{"formula": "Hf3ZrBi2P2(11-20) surface", "sg": "P3m1, #156", "case": "slab thickness = 9.5 Å", "xc": "GGA-PBEsol", "work function [eV]": 4.07}
{"formula": "ScCoGe", "sg": "P-62m", "case": "(10-10) surface, 22.0 Å film", "xc": "HSE06", "work function [eV]": 3.52}
{"formula": "PtAg3(11-20) surface", "sg": "R-3m, #166", "case": "slab thickness = 4.2 Å", "xc": "HSE06", "work function [eV]": 4.24}
{"formula": "Ta4NbW", "sg": "P4/mmm", "case": "(110) surface, 4.6 Å film", "xc": "GGA-PBEsol", "work function [eV]": 4.66}
{"formula": "IrNi2(001) surface", "sg": "I4/mmm, #139", "case": "slab thickness = 10.3 Å", "xc": "r²SCAN+rVV10", "work function [eV]": 4.93}
{"formula": "WCr5", "sg": "C2/m", "case": "(110) surface, 11.0 Å film", "xc": "AM05", "work function [eV]": 3.74}
{"formula": "LaAgSb2", "sg": "P4/nmm", "case": "(100) surface, 6.6 Å film", "xc": "r²SCAN", "work function [eV]": 4.22}
{"formula": "AgSb2Te4", "sg": "R-3m, #166", "case": "freestanding sheet, 1-layer", "xc": "TM", "work function [eV]": 4.78}